DFT results

Q: What does HSE06 give for K_Mo in scheelite-type MoCaO₄ (1 in 8)?
A: The theoretical gap between the highest occupied and lowest unoccupied levels is 0.000 eV, the total spin moment m_s of the cell is 3 μB and the largest single-site spin moment (m_max) is 0.430 μB.

Q: What does PBEsol give for the Pt₂KCsO₄(010) surface (Amm2, orthorhombic) (5.1 Å film) (remark: doubtful)?
A: The DOS within ~0.2 eV of E_F is 0.512 states/eV per atom.

Task: estimate the r2SCAN result for Sc_Zr (site 1 of 2) in Ta₄Zr₃C₇ (C2/m, monoclinic) (1 in 9).
Answer: ΔE_sub -0.1 eV

Task: estimate the PET-MAD-S 1.6 (machine-learned potential) result for SnAl₅W₂Hf₄ (C2, monoclinic) (middle pair).
Answer: E_int of the pair (< 0 for attraction) -0.055 eV

Q: What does rev-vdW-DF2 give for Cd_Cu in SnCu₃ (P6₃/mmc, hexagonal) (1 in 18)?
A: The DOS within ~0.4 eV of E_F is 0.251 states/eV per atom.

Task: estimate the PBEsol result for Se_Bi× in GeBi₂Se₄ (R3̄m, rhombohedral) (under +0.8% of biaxial strain in the (0001) plane (on the ordered crystal's own axes), 28-atom cell, from the pure elements).
Answer: defect formation enthalpy ΔH_f -0.2 eV

Q: What does r2SCAN give for Sc4SeS3 (Cmmm)?
A: The DOS within ~0.4 eV of E_F is 0.481 states/eV per atom.

Task: estimate the r²SCAN+SOC result for B₄NP₂As (Cm, monoclinic).
Answer: DOS within ~0.4 eV of E_F 0.045 states/eV per atom